Sc2Bi3SbTe9 [P1], neutral bismuth vacancy (V_{Bi}) (site 3 of 3), 30-atom supercell by DFT (LDA) (remark: doubtful: the moment doesn't fit the electron count, so bands are partly filled on this k-mesh) -> total magnetic moment per cell 0.649 μB, maximum site-projected spin moment 0.184 μB
B20 CoSi, beryllium replacing silicon (Be_{Si}), 25% Be doping by r²SCAN+SOC -> total magnetic moment per cell 2.059 μB, maximum site-projected spin moment 0.633 μB, max. abs. orbital moment on a single atom 0.018 μB